Calculated properties

formula & system & theory & remark & result \\
\hline
vacuum-separated Hf0.5Zr0.5O2 (111) slab containing 5 cation planes and constructed from the non-centrosymmetric orthorhombic structure (space group Pca2_1) & polar along c, Hf and Zr ordered in alternate layers, after adsorption of 4 H2O on each face of the 45 Å² cell & one-shot HSE06 on r2SCAN+rVV10 orbitals and geometries & not checked against measurements; some molecules are loosely bound and turn easily; sensitive to the arrangement of H; the k-mesh can miss a band edge & ionisation energy (polarization's positive face) 5.37 eV; ionisation energy (polarization's negative face) 6.82 eV; electron affinity (polarization's positive face) 0.83 eV; electron affinity (polarization's negative face) 2.28 eV; calculated band gap (counting any surface states) 4.54 eV \\
F segregated to the coincidence interface between Mo(001) and TiN(001) & solute coverage 1 atom per 0.79 nm², 8:9 coincidence cell, 45° rotation, TiN strained -0.7% and -0.7% & RPBE & the same calculation in r2SCAN missed its lab check; an idealized interface, with no sites tried inside the TiN & Rice-Wang change in the work of separation per solute atom (negative if embrittling) (solute on the TiN fracture surface) -1.96 eV \\